Computed values

When Ba3P4 [Fdd2] (on the lattice of Sr3P4) is calculated with r2SCAN, the hole effective mass (harmonic mean over directions) is 0.857 m_0.
When double perovskite InKCs2F6 (+1.5% shear strain between [110] and [001]) is calculated with mBJ (remark: doubtful: the k-points may have missed a band edge, or a crossing of bands), the hole effective mass (harmonic mean over directions) is 4.239 m_0.
We ran PBE on K2NiF4-type MnSr2O4 (remark: doubtful) and found that its hole effective mass (harmonic mean over directions) is 1.842 m_0.
We ran r2SCAN on theta-Al2O3 and found that its hole effective mass (harmonic mean over directions) is 3.760 m_0.
When TaGaCaSrO6 [I-4] is calculated with PBEsol (remark: doubtful), the hole effective mass (harmonic mean over directions) is 2.013 m_0.
When ScGaN2 [P-4m2] (+4.5% uniaxial strain along [100], other dimensions held) is calculated with LDA, the hole effective mass (harmonic mean over directions) is 1.287 m_0, the energy relative to the unstrained structure is 21.02 meV/atom and the uniaxial normal stress (compression negative) is 11.42 GPa.
We ran AM05 on Zn4Te3S [Cm] and found that its hole effective mass (harmonic mean over directions) is 0.235 m_0.
We ran PBEsol on ZnHgCdS3 [Imm2] and found that its hole effective mass (harmonic mean over directions) is 0.199 m_0.
We ran vdW-DF2 on HfTiSr2O6 [I4/m] (remark: doubtful) and found that its hole effective mass (harmonic mean over directions) is 1.868 m_0.
We ran rVV10 on GeSc3SbS7 [P3m1] and found that its hole effective mass (harmonic mean over directions) is 0.712 m_0.
We ran r2SCAN on Li8Te3O [Pm-3m] and found that its hole effective mass (harmonic mean over directions) is 0.648 m_0.
We ran GLLB-SC on CdZn3Te4 [Cm] (-0.75% biaxial strain in the (001) plane) and found that its hole effective mass (harmonic mean over directions) is 0.216 m_0.
We ran mBJ on PbAg2GeSe4 [Ama2] and found that its hole effective mass (harmonic mean over directions) is 0.842 m_0.
We ran PBEsol on In2Sc2YN5 [R3m] (+1.5% uniaxial strain along [11-20]) and found that its hole effective mass (harmonic mean over directions) is 0.409 m_0, its energy relative to the unstrained structure is 2.461 meV/atom and its uniaxial normal stress (compression negative) is 4.338 GPa.
We ran LDA on CdAlTlTe4 [I-4] (on the lattice of CdAlInTe4) and found that its hole effective mass (harmonic mean over directions) is 0.238 m_0.
We ran PBEsol on ZrHf3O8 [P-42m] (-3% uniaxial strain along [001]) (remark: doubtful: two programs disagree under PBEsol) and found that its hole effective mass (harmonic mean over directions) is 2.430 m_0, its energy relative to the unstrained structure is 10.32 meV/atom and its uniaxial normal stress (compression negative) is -10.49 GPa.
We ran PBE+D3(BJ) on InAl3N4 [Cm] (+1% uniaxial strain along [001], other dimensions held) (remark: doubtful) and found that its hole effective mass (harmonic mean over directions) is 0.784 m_0.
When BiSbO4 [Cmmm] (+1.6% biaxial strain in the (001) plane, other dimensions held) is calculated with r2SCAN+SOC, the hole effective mass (harmonic mean over directions) is 0.712 m_0.
When a two-dimensional (2D) nanosheet of ZrHfS4 (+0.8% uniaxial strain along a shortest lattice vector) is calculated with PBEsol, the hole effective mass (harmonic mean over directions) is 0.241 m_0, the energy relative to the unstrained structure is 0.538 meV/atom and the uniaxial stress (tension positive) is 0.621 N/m.
When Cr3Na3GeO8 [P2/m] is calculated with PBEsol, the hole effective mass (harmonic mean over directions) is 3.024 m_0 and the largest atomic spin magnetic moment is 2.725 μ_B.
We ran r2SCAN on ZnCdMg2O4 [P4mm] and found that its hole effective mass (harmonic mean over directions) is 0.721 m_0.
When rock-salt CsCl [Fm-3m] is calculated with LDA, the hole effective mass (harmonic mean over directions) is 1.487 m_0.
When ZnSnBr6 [R-3] is calculated with PBE, the hole effective mass (harmonic mean over directions) is 0.489 m_0.
We ran PBEsol on Zr2SrBaO6 [Amm2] (-2.4% uniaxial strain along [001]) (remark: doubtful) and found that its hole effective mass (harmonic mean over directions) is 1.233 m_0.